Calculated properties

Q: What does RPBE//rev-vdW-DF2 give for Rh(acac)2* + O* → Rh(CH3C(O)CHC(CH2)O)(acac)* + OH* on Rh(100) (acac: acetylacetonate)?
A: The activation barrier from the separately adsorbed reactants is 0.72 eV.

Task: estimate the rev-vdW-DF2 result for SiH3CH3* dissociation into CH3* and SiH3* on the Co/Si-terminated CoSi2(110) surface (remark: this method missed its lab check; it probably has a faster way to split; only an estimate, as no saddle converged).
Answer: activation barrier from the adsorbed reactant 0.63 eV and energy of the transition state relative to the gas-phase reactant 0.33 eV

Task: estimate the rev-vdW-DF2 result for the dissociation of adsorbed Si2H6 into 2 adsorbed SiH3 on Ir(111) at an acac precoverage of 3.1 nm⁻² (1.61 nm² cell, acac: acetylacetonate) (remark: this method missed its lab check on clean surfaces' barriers; it may split as it lands; the layer has a lower arrangement that the search missed; the layer rearranges into a higher form than its reference, and a lower one may exist; the search may have missed a lower arrangement of the layer; the path may rise further; only an estimate, as no saddle converged).
Answer: activation barrier from the adsorbed reactant 0.56 eV

Q: What does transition-state theory with Eckart tunneling on ωB97M-V//ωB97X-D3(BJ) give for the gas-phase ligand metathesis Ti(N(CH3)2)4 + BCl3 ⟶ Ti(N(CH3)2)3Cl + BCl2N(CH3)2 (remark: not checked against measurements; in ωB97M-V at 300 °C it's limited by collisions, so only an upper bound; overstated, as the saddle lies below the reactants)?
A: The log10 of the rate constant in cm³ molecule⁻¹ s⁻¹ (100 °C, high-pressure limit) is -9.6, the log10 of the rate constant in cm³ molecule⁻¹ s⁻¹ (200 °C, high-pressure limit) is -9.5, the log10 of the rate constant in cm³ molecule⁻¹ s⁻¹ (300 °C, high-pressure limit) is -9.5 and the log10 of the rate constant in cm³ molecule⁻¹ s⁻¹ (400 °C, high-pressure limit) is -9.5.

Task: estimate the r²SCAN-D4//ωB97X-D3(BJ) result for the gas-phase abstraction Ru(C6H6)(chd) + Br → Ru(cyclo[CH2CHCHCHCHCH])(C6H6) + HBr (chd: 1,3-cyclohexadiene) (remark: the same calculation in ωB97M-V missed its lab check on activation energies; the saddle lies below the separated products).
Answer: activation enthalpy at 298 K (from separated reactants, doublet path) -62.7 kJ/mol

Task: estimate the PBEsol with a finer k-mesh on r²SCAN+rVV10 geometries result for a wurtzite-phase Al0.67Sc0.33N(0001) layer between two molybdenum (110) contacts held at the same potential (8 cation planes thick, ordered alloy with zigzag chains of the rarer cation, bcc Mo strained to fit the film, abrupt single-domain model, with Ta in place of the metal of the electrode's first plane at its top interface, polarized away from the top interface) (remark: the same calculation in HSE06 missed its lab check).
Answer: electron barrier (interface that the polarization points away from) 0.56 eV, electron barrier (interface that the polarization points toward) 1.20 eV, hole barrier (interface that the polarization points away from) 2.32 eV and hole barrier (interface that the polarization points toward) 1.68 eV

Task: estimate the G₀W₀@r²SCAN + r²SCAN+rVV10 relaxation energies result for Ge on Te's site in Mg3CdTe4 (P-43m) (an ordered alloy) (remark: spin-orbit coupling matters here, and is left out; a charge may not be stable; an unsure finite-size correction; the host's gap may be too narrow; not converged with the cell's size; not checked against measurements).
Answer: transition level above valence band (+4/+2) 0.49 eV

Q: What does r²SCAN with semicore states give for a Ga atom (bonded to 4 O at 1.81 to 1.90 Å) in amorphous Ga-Zn oxide (Ga:Zn = 1:2) (defect-free, quenched sample 7) (remark: such values missed their lab check; a learned potential made the glass)?
A: The quadrupole coupling C_Q of ⁷¹Ga is -18.4 MHz.

Task: estimate the HSE06-D3(BJ)//r²SCAN+rVV10 result for the ligand transfer F* + AlCl(CH3)2 → CH3* + AlFCl(CH3), which hands CH3 to a top Zn atom (originally bonded to 5 F; already with 1 CH3 in place of as many F) on ZnF2 (110) (1.65 nm² cell) (remark: not checked against measurements; other bonds change too; the ligand ends on another atom).
Answer: reaction energy (from the separated reactants to the separated products) 0.23 eV and desorption energy of the gaseous product 1.41 eV

Q: What does DFT-HSE06 give for an interstitial Co atom (Co_i) in cubic ordered Ga0.75Al0.25P (P-43m) (an ordered alloy) (remark: a lower state may be missing; less sure for a partly filled d or f shell; this method missed its lab check)?
A: The transition level above valence band (+1/0) is 1.93 eV and the transition level below conduction band (+1/0) is 0.36 eV.

Task: estimate the ωB97X-D3(BJ) result for the reactant adduct in the vapor-phase protolysis step RhClI2 + HI → RhI3 + HCl (singlet).
Answer: Rh-Cl distance (bond that the reaction breaks) 2.20 Å, Rh-Cl Mayer bond order (bond that the reaction breaks) 1.03, H-I distance (bond that the reaction breaks) 1.61 Å, H-I Mayer bond order (bond that the reaction breaks) 0.95, Rh-I distance (bond that the reaction forms) 2.71 Å and Rh-I Mayer bond order (bond that the reaction forms) 0.51

Task: estimate the r²SCAN+rVV10 result for the reaction Ti-O + HBr → Ti-Br + H-O of one molecule with one Ti-O bond in amorphous TiO2 (mean over 2 typical bonds) (remark: this method missed its lab check on reaction energies; a learned potential made the glass; the search is unsure in glasses with a metal; many such bonds gave no path; at some sites the attacked bond doesn't fully break).
Answer: reaction energy (from the free gas and the empty glass, negative if favourable) 1.69 eV

Q: What does ωB97M-V//ωB97X-D3(BJ) give for the gas-phase reaction Ta(OH)2F3 + H2O → Ta(OH)3F2 + HF (remark: this method missed its lab check on transition metals' reaction enthalpies)?
A: The reaction enthalpy at 298 K is 38.8 kJ/mol, the Gibbs energy of reaction at 100 °C and 1 bar is 42.3 kJ/mol, the Gibbs energy of reaction at 200 °C and 1 bar is 43.1 kJ/mol, the Gibbs energy of reaction at 300 °C and 1 bar is 43.8 kJ/mol and the Gibbs energy of reaction at 400 °C and 1 bar is 44.3 kJ/mol.

Q: What does DFT-PBEsol give for hexagonal cobalt (P63/mmc) (in tension along [10-11], other stresses relaxed)?
A: The Young's modulus (at small strain) is 297 GPa.

Task: estimate the CCSD(T)//ωB97X-D3(BJ) result for the gas-phase dissociative ionization e⁻ + Ta(NtBu)F → Ta(NtBu) + F⁺ + 2 e⁻ (remark: not checked against measurements).
Answer: thermochemical threshold energy at 0 K 23.42 eV

Q: What does r²SCAN ΔSCF on r²SCAN+rVV10 geometries give for a C atom (bonded to H and 2 C; C-C 1.36 to 1.44 Å; one of 2 alike) of intact adsorbed MgCp2 on dried amorphous SiO2 surface with strained, exposed Si and a free OH density of 1.4 nm⁻² (coverage 0.69 per nm²) (remark: not checked against measurements; one small patch, and a learned potential made the glass; the surface is metastable, as it has a lower form; partly dissociated, with a bond stretched by over 18%; at best metastable, as a reacted form is lower)?
A: The core-level C 1s binding-energy shift (relative to C bonded to H, 2 C and Mg in gaseous MgCp2) is 0.75 eV, the initial-state part of the C 1s shift (relative to C bonded to H, 2 C and Mg in gaseous MgCp2) is 1.40 eV and the final-state (screening) part of the C 1s shift (relative to C bonded to H, 2 C and Mg in gaseous MgCp2) is -0.65 eV.

Task: estimate the DFT-r2SCAN result for vacancy-mediated migration of Ca in hexagonal AlTi2C (P63/mmc) (on Al's site, paired with a vacancy of Al) (remark: this method missed its lab check; a structure wasn't relaxed in its final electronic state).
Answer: activation energy of diffusion at a fixed vacancy concentration 0.83 eV

Q: What does DFT-PBEsol give for the band of the bend of OH bonded to two Hf (the 2nd highest in wavenumber of 7 such; one mode per cell) at the reacting site after the step O-HfCl3* + H2O → O-HfCl2(OH)* + HCl (earlier: HfCl4 binds at O-H and loses Cl as HCl) on amorphous HfO2 surface with 6.7 OH groups per nm² (1.2 nm² cell) (remark: not checked against measurements; one small patch, and a learned potential made the glass; the product may have lower forms)?
A: The infrared intensity (per cell, field normal to the surface) is 0.1 km/mol.

Task: estimate the PBE0-D3(BJ) on r²SCAN+rVV10 geometries result for one NO molecule in methyl-terminated OSG (SiCOH) with Me/Si = 1.0 (Si22C22O33H66 cell) (at one cell's lowest site, centred 2.64 Å from the nearest atom of the undisturbed glass, closest contact N to H 2.49 Å) (remark: not checked against measurements; the glass is a bond-switching model; the search can miss sites where the gas takes an electron or reacts).
Answer: solution energy (from the free gas, negative if bound) -0.21 eV

Q: What does HSE06 ΔSCF on r²SCAN+rVV10 geometries give for a Cl atom (in Cl3Si; bonded to Si, and to Ga of the surface) of reacted SiCl4 (split into Cl3Si (on Ga and N) and Cl (on Ga)) on bare GaN(10-10) (coverage 1.01 per nm²) (remark: not checked against measurements; other products may be lower)?
A: The core-level Cl 2p3/2 binding-energy shift (relative to Cl bonded to Si in gaseous SiCl4) is -1.32 eV.

Task: estimate the HSE06 ΔSCF on r²SCAN+rVV10 geometries result for a surface Zr atom (bonded to 6 O; 1.3 Å below the adsorbate-free surface's top heavy atom) beside the adsorbed product of the step O-H* + GaMe3 → O-GaMe2* + CH4 on hydroxylated (-111) surface of monoclinic ZrO2 with 4.5 bridging OH groups per nm² (coverage 0.75 per nm²) (remark: its lab check passed, but had no case like this; the product may have lower forms; less sure for a transition metal in a compound).
Answer: core-level Zr 3d5/2 binding-energy shift (relative to the substrate's own line) 0.42 eV

Task: estimate the DD-PBE0 on HSE06 geometries result for La on Al's site next to interstitial O in α-Al2O3 (R-3c) (charge +2, spin 1, about C1 symmetry, nucleus: O with 1 O at 1.32 Å, 2 Al at 1.88 to 2.11 Å and 1 La at 2.60 Å, 5.15 Å from the atom with the most spin).
Answer: isotropic ¹⁷O hyperfine coupling a -14.8 MHz, axial ¹⁷O hyperfine coupling b (A∥ = a + 2b) -27.9 MHz, quadrupole coupling eQVzz/h of ¹⁷O -15.2 MHz and net spin on the atom (in its Voronoi cell) 0.287 electrons

Task: estimate the DD-r²SCAN result for an interstitial C atom (C_i) in silicon (net spin 0 μB at charge 0 and 1 μB at charge -1).
Answer: mass-weighted displacement ΔQ between the charge states (0/-1) 1.67 amu^½ Å and largest displacement of an atom between the charge states (0/-1) 0.29 Å

Q: What does PBEsol ΔSCF on r²SCAN geometries give for a defect pair of Hf substituting for Al and N substituting for O (HfAl–NO) in rhombohedral lanthanum aluminate (charge +2, atom: N with 1 O at 1.55 Å, 1 Al at 1.91 Å, 1 Hf at 2.13 Å and 4 La at 2.48 to 3.31 Å, part of the defect) (remark: such values missed their lab check)?
A: The core-level N 1s binding-energy shift (relative to N on O's site at charge -1) is 3.53 eV.

Q: What does RPBE-D3//r²SCAN+rVV10 give for W(NtBu)2(NMe2)2 adsorbed on Ge(100)-(2×1), with one OH and one H on each dimer, and every OH on the same side of the row (coverage 0.39 per nm², intact) (remark: not checked against measurements)?
A: The adsorption energy (negative if bound) is -0.86 eV.

Task: estimate the DFT-HSE06 result for polar orthorhombic (Pca21) ZrO2 with Tb on 12.5% of the cation sites and compensating vacancies on 3.12% of the O sites (stress-free, one quasi-random Zr28Tb4O62 cell, single domain, axis 1 the long one and 3 along the polarization as counted from fluorite) (remark: not checked against measurements; a more distorted form of the stress-free polar phase is lower).
Answer: elastic constant C44 72 GPa, elastic constant C55 62 GPa and elastic constant C66 95 GPa

Q: What does RPBE give for a periodically ordered alloy containing 1 Se_Cu per 16 Cu lattice sites in copper (Fm-3m) (neutral Cu15Se cell of symmetry Im-3m, in tension along [110], other stresses relaxed)?
A: The true tensile stress (at 1% tensile strain) is 0.92 GPa, the true tensile stress (at 2.5% tensile strain) is 2.04 GPa, the true tensile stress (at 5% tensile strain) is 3.16 GPa, the true tensile stress (at 6.2% tensile strain) is 3.49 GPa, the true tensile stress (at 7.5% tensile strain) is 3.60 GPa and the true tensile stress (at 8.1% tensile strain) is 3.62 GPa.

Q: What does harmonic transition-state theory on optB88-vdW//rev-vdW-DF2 give for the reaction Ni(tmeda)Cl2* → Ni(CH3N(CH3)CH2CHN(CH3)CH3)Cl2* + H* on Ni/Si-terminated NiSi(010) (axes b < a < c) (tmeda: tetramethylethylenediamine) (remark: the same calculation in rev-vdW-DF2 missed its lab check on barriers; the surface itself rearranges; the path may rise further; a lower path, on which other bonds change too, may exist; it probably has a faster way to split; only an estimate, as no saddle converged; further bonds break past the saddle)?
A: The log10 of the forward rate constant in s⁻¹ (200 °C) is -2.3, the log10 of the forward rate constant in s⁻¹ (300 °C) is 0.4, the log10 of the forward rate constant in s⁻¹ (400 °C) is 2.3, the log10 of the backward rate constant in s⁻¹ (300 °C, per site at unit coverages) is -0.8 and the log10 of the reaction probability per collision from the gas (300 °C) is 0.0.

Task: estimate the DFT-HSE06 result for P substituting for O (PO) in rutile tin dioxide (P42/mnm) (net spin 1 μB at charge +4 and 0 μB at charge +3) (remark: it has rearranged away from the named sites; one charge is never the lowest (negative U); the same atoms are lower as another defect; an unsure charge correction; from an extrapolated curve; such values missed their lab check).
Answer: relaxation energy (charge +3, from the geometry of charge +4) 0.39 eV and Huang Rhys factor (charge +3, from the geometry of charge +4) 8.2

Q: What does DD-PBE0 on HSE06 geometries give for a defect pair of Al substituting for La and an O self-interstitial (Al_La–O_i) in hexagonal lanthanum oxide (P-3m1) (charge +1, spin 1/2, about C1 symmetry, nucleus: La with 8 O at 2.31 to 2.97 Å, 2.97 Å from the atom with the most spin)?
A: The net spin on the atom (in its Voronoi cell) is -0.003 electrons.

Q: What does DFT-HSE06 give for C on Ga's site with added H near the interface of Si3N4 on the polar faces of GaN (3.7 Å into the GaN from interface 1, the Ga face, (0001), of GaN against Si3N4) (remark: one site in one model; a metastable level; the passivant doesn't stay bonded at the defect; this method missed its lab check)?
A: The transition level above valence band of GaN (+2/+1) is 2.20 eV and the transition level above valence band of GaN (+1/0) is 1.82 eV.

Q: What does ωB97X-D3(BJ) give for the gas-phase TS for protolytic formation of BI3 from BBrI2 and HI with release of HBr (singlet path)?
A: The H-Br distance (forming bond) is 1.71 Å and the H-Br Mayer bond order (forming bond) is 0.44.